| compound | space group | theory | bulk modulus [GPa] | experiment |
|---|---|---|---|---|
| RbSi2O4(OH) | C2/m | r²SCAN | 32 | - |
| IrOs3Te8 | R-3 | r2SCAN+rVV10 | 141 | - |
| PtGeTe | P213 | r²SCAN | 121 | - |
| Y2SiSe | I41/amd | r2SCAN+rVV10 | 75 | - |
| Cu2O | Pn-3m | r²SCAN | 127 | bulk modulus = 111.96 GPa (298 K, adiabatic) |
| MoNiP | P-62m | r²SCAN | 256 | - |
| potassium tetraborate | P-1 | r²SCAN | 48 | - |
| Ag3Au3In | P63/m | r²SCAN | 117 | - |
| ordered BeGeAs1.5P0.5 | C2 | r²SCAN | 80 | - |
| Zn5SeS4 | I-4m2 | r²SCAN | 76 | - |
| cryolite-type Na3ScCl6 | - | r²SCAN | 25 | - |
| Li2SiO3 | Cmc21 | r2SCAN+rVV10 | 86 | - |